First-principles data

With r2SCAN+D3(BJ), we obtain for Mg14InBi (space group P4/mmm) a D(E) averaged from about 0.4 eV below to about 0.4 eV above E_F of 0.391 states/eV per atom.